Simulation summary

Task: estimate the a dielectric-dependent hybrid + spin-orbit coupling result for a KNbO3/Na0.5K0.5SbO3 heterostructure on Na0.5K0.5SbO3(001) (remark: this method failed a lab check: barrier for electrons).
Answer: conduction band lineup (Na0.5K0.5SbO3 measured from KNbO3) -0.992 eV

Q: What does HSE06 + spin-orbit coupling give for a GaSb₀.₉₃₇₅As₀.₀₆₂₅/Ga₀.₀₆₂₅In₀.₉₃₇₅As heterostructure on GaSb(001)?
A: The conduction band lineup (Ga0.0625In0.9375As measured from GaSb0.9375As0.0625) is -0.787 eV, the valence band lineup (GaSb0.9375As0.0625 measured from Ga0.0625In0.9375As) is 0.528 eV, the calculated energy gap of GaSb0.9375As0.0625 is 0.500 eV and the calculated energy gap of Ga0.0625In0.9375As is 0.241 eV.